Calculated properties

Within r2SCAN-D4//ωB97X-D3(BJ), the EI fragmentation Ge(SH)3 + e⁻ → [SH]⁺ + Ge(SH)2 + 2e⁻ (gas phase) (remark: not checked against measurements) is found to have a thermodynamic energy threshold E_thr at 0 K of 11.82 eV.
Within B2GP-PLYP-D3(BJ)//ωB97X-D3(BJ), the dipolar dissociation (DD) channel e⁻ + WO2(NH2) → O⁻ + [WO(NH2)]⁺ + e⁻ (gas phase) (remark: not checked against measurements; a ground state's spin is unsure) is found to have a thermodynamic energy threshold E_thr at 0 K of 13.84 eV.
the gas-phase dissociative ionization e⁻ + MoCl5 → MoCl4⁺ + Cl + 2 e⁻ was studied in ωB97M-V//ωB97X-D3(BJ) (remark: not checked against measurements), where its thermodynamic energy threshold E_thr at 0 K equals 10.65 eV.
the gas-phase DEA channel SnF4(AsH3) + e⁻ → SnF3(AsH3)⁻ (as loosely bound fragments) + F was studied in PBE0-D3(BJ)//ωB97X-D3(BJ) (remark: not checked against measurements), where its thermodynamic energy threshold E_thr at 0 K equals 0.60 eV.